ZnCd5Se2Te4 [No. 156] was studied in DFT-r2SCAN, where its average volume per atom equals 31.9 A^3/atom. Cu2CdSiS2Te2 [No. 5] (+2% strain along the [001] axis, no transverse cell relaxation) was studied in r2SCAN+D3(BJ)-ATM, where its total energy per atom referenced to zero strain equals 2.581 meV per atom and its σ (uniaxial, tension positive) equals 1.785 GPa. Within DFT-PBEsol, Ag5In [No. 187] is found to have a ρλ along the c-axis of 11.68 10⁻¹⁶ Ω m². ordered MgS0.6Te0.4 [No. 44] was studied in MS0, where its CBM effective mass equals 0.26 m₀. Within DFT-PBEsol, Ba2Au3Pb [No. 25] (cell parameters taken from Ba2Au3Ge) is found to have an average nearest-neighbour interatomic distance of 2.883 Å and an average nearest-neighbor distance at the 3-coordinate Pb site of 2.698 Å. Within DFT-HSE06, L12 Pt3Ag [No. 221] (-1.6% strain applied along the [001] axis) (remark: without LO-TO splitting) is found to have a highest Γ-point phonon frequency of 206 1/cm. Within DFT-PBEsol, Ni3Sn [P63/mmc] (+1.6% biaxial strain in the (10-10) plane, other dimensions held) (remark: without LO-TO splitting) is found to have a highest Γ-point phonon frequency of 252 1/cm. La2AlGa [C2] was studied in DFT-r2SCAN, where its average volume per atom equals 28.8 A^3/atom. Within LDA+SOC, Sc2HfTe4 [No. 65] is found to have a calculated E_gap of 0.00 eV. Within SOGGA, Na3TaS4 [No. 215] is found to have a Hill-averaged shear modulus G_H of 4.01 GPa, a VRH Young's modulus of 10.50 GPa, an elastic tensor component C11 of 22.76 GPa, an elastic tensor component C12 of 2.44 GPa and an elastic tensor component C44 of 1.90 GPa. VRu2 [No. 71] was studied in DFT-r2SCAN, where its average volume per atom equals 13.5 A^3/atom. HfAu2 [No. 139] was studied in PET-OMat-S (machine-learned potential), where its frequency of the lowest Γ-point optical mode (negative values denote imaginary frequencies) equals 96.55 1/cm. NbRuSi2 [No. 129] was studied in DFT-r2SCAN, where its mean density of states in a window of roughly ±0.2 eV centred on E_F equals 0.581 states/eV per atom. Sr2LiSi [No. 38] was studied in DFT-r2SCAN, where its electron-phonon resistivity at 300 K equals 101.5 μΩ-cm. MgZn5TeSSe4 [Cm] was studied in DFT-r2SCAN, where its average ε_∞ equals 6.053 and its long-wavelength index of refraction (isotropic average) equals 2.460. Within DFT-HSE06, WVRu6 [No. 187] is found to have a mean density of states in a window of roughly ±0.2 eV centred on E_F of 1.002 states/eV per atom. Within r2SCAN+rVV10, RhGe2 [No. 58] (remark: doubtful: it includes the strain energy of another functional's geometry) is found to have a ΔH_f of -0.29 eV per atom. Within PET-OMat-S (machine-learned potential), Ag2SiSe3 [C2/c] (remark: without LO-TO splitting) is found to have a highest Γ-point phonon frequency of 409 1/cm. Within PET-OMAD-S (machine-learned potential), In2Ga2NSb3 [No. 156] is found to have a frequency of the lowest Γ-point optical mode (negative values denote imaginary frequencies) of 24.38 1/cm. Within DFT-HSE06, rock-salt GaTe (-3% strain along the [111] axis, no transverse cell relaxation) is found to have a calculated E_gap of 0.00 eV. In the lab, unstrained GaTe (layered, C2/m) shows a band gap of 1.8 eV (0 K). Within LAK, Ti4CN3 [No. 47] is found to have a mean density of states in a window of roughly ±0.2 eV centred on E_F of 0.388 states/eV per atom. CaAg2Se2 [P-3m1] was studied in vdW-DF2, where its elastic tensor component C13 equals 31.50 GPa, its elastic tensor component C33 equals 68.49 GPa, its elastic tensor component C44 equals 18.55 GPa, its Voigt-Reuss-Hill Poisson ratio ν_VRH equals 0.321, its polycrystalline longitudinal sound velocity equals 3.576 km s⁻¹ and its transverse elastic wave velocity in the polycrystal equals 1.835 km s⁻¹. Within DFT-HSE06, PdNiAgSn [No. 119] (cell parameters taken from PdNiCuSn) is found to have a magnetic moment of 0.03 μ_B/atom. TaIrCoNi [No. 119] (cell parameters taken from TaIrPtNi) was studied in DFT (LDA), where its mean density of states in a window of roughly ±0.2 eV centred on E_F equals 1.279 states/eV per atom, its Fermi velocity averaged over the Fermi surface equals 2.402 10⁵ m/s, its spin polarization around the Fermi energy equals -37.61 % and its largest local spin magnetic moment μ_spin equals 0.638 Bohr magnetons. Within HSEsol+SOC, Pt3In [No. 139] is found to have a mean density of states in a window of roughly ±0.2 eV centred on E_F of 0.409 states/eV per atom. ZnAlPSe [No. 160] ((0001) biaxial strain, ε = +0.8%) was studied in DFT-r2SCAN, where its average volume per atom equals 21.7 A^3/atom. Within DFT-r2SCAN, BaBiO2Cl [No. 107] is found to have a low-frequency dielectric constant of 17.0. Within DFT-r2SCAN, CaCd2ZnTe4 [No. 160] is found to have a ΔH_f of -0.79 eV per atom. Ga2AlNP2 [Imm2] was studied in DFT-r2SCAN, where its average volume per atom equals 16.7 A^3/atom. Within DFT-r2SCAN, ordered In0.2Ga0.8As0.4Sb0.6 [No. 44] ((001) biaxial strain, ε = -1%) is found to have a total energy per atom referenced to zero strain of 1.637 meV per atom and a mean biaxial stress (tension positive) of -0.967 GPa. HfRu2Al [No. 166] was studied in DFT-r2SCAN, where its average volume per atom equals 15.1 A^3/atom. FrCsAt2 [No. 123] was studied in DFT-r2SCAN, where its CBM effective mass equals 0.23 m₀.